DFT results

Compound, System, Functional, Remark, Result
Ru(0001) (clean surface), "reaction [C4H10O3P]H* + Ru(EtCp)(dmpd) → [C4H10O3P]Ru(EtCp)* + Hdmpd (Ru(EtCp)(dmpd) = (2,4-dimethylpentadienyl)(ethylcyclopentadienyl)ruthenium) at a full inhibitor layer of butylphosphonic acid (bound by BuPO3H2 → PC4H10O3* + ½ H2; 5.7 per nm²), less one molecule per cell,, 10 Pa gas pressure, 1.57 nm² cell", transition-state theory on rev-vdW-DF2//r2SCAN+rVV10, "not checked against measurements; from a constrained structure, not a true saddle; the final products' energy is unknown; the reference layer relaxed to a lower form; with estimated vibrations", "log10(net TOF / s⁻¹) at 150 °C, without competing reactions -46.4; log10(net TOF / s⁻¹) at 250 °C, without competing reactions -37.7; log10(net TOF / s⁻¹) at 350 °C, without competing reactions -31.8"
amorphous Si3N4 with 4.3 NH2 and 4.3 NH per nm², "reaction N-H* + Ge2H6 → N-GeH3* + GeH4, 1.16 nm² cell, gas at 10 Pa", transition-state theory on optB88-vdW//r2SCAN+rVV10, r2SCAN+rVV10 missed its lab check on sticking probabilities; its edge-sharing tetrahedra may be unusually reactive; one patch of a glass that a learned potential made; the slab has a lower form, "log10(net TOF / s⁻¹) at 150 °C, without competing reactions -10.1; log10(net TOF / s⁻¹) at 250 °C, without competing reactions -8.1; log10(net TOF / s⁻¹) at 350 °C, without competing reactions -6.7; log10(net TOF / s⁻¹) at 450 °C, without competing reactions -5.7"
amorphous SiO2 surface bearing 4.1 OH groups per nm², "reaction O-H* + Hf(OtBu)4 → O-Hf(OtBu)3* + tBuOH (Hf(OtBu)4 = tetrakis(tert-butoxo)hafnium) at a full inhibitor layer of (dimethylamino)trimethylsilane (bound by SiMe3(NMe2) + H* → SiC3H9* + C2H7N; 2.8 per nm²), 10 Pa gas pressure, 1.45 nm² cell", transition-state theory on r2SCAN+rVV10, "not checked against measurements; from a constrained structure, not a true saddle; one patch of a glass that a learned potential made; the slab has a lower form; with estimated vibrations", "log10(net TOF / s⁻¹) at 150 °C, without competing reactions -25.1; log10(net TOF / s⁻¹) at 250 °C, without competing reactions -21.9; log10(net TOF / s⁻¹) at 350 °C, without competing reactions -19.7"
amorphous HfO2 surface bearing 6.7 OH groups per nm², "reaction HfCp(NMe2)3 → Hf(C5H5)(NMe2)2* + NMe2* (HfCp(NMe2)3 = (cyclopentadienyl)tris(dimethylamido)hafnium), 10 Pa gas pressure, 1.19 nm² cell", transition-state theory on optB88-vdW//r2SCAN+rVV10, "r2SCAN+rVV10 missed its lab check on sticking probabilities; a higher saddle may lie on the way; includes a rearrangement of the surface; no saddle was found; one patch of a glass that a learned potential made; the path is probably at a poor site; the product can fall back, so it assumes a further step that takes 1 s; with estimated vibrations", "log10(net TOF / s⁻¹) at 150 °C, without competing reactions -4.2; log10(net TOF / s⁻¹) at 250 °C, without competing reactions -6.8; log10(net TOF / s⁻¹) at 350 °C, without competing reactions -9.0; log10(net TOF / s⁻¹) at 450 °C, without competing reactions -10.6"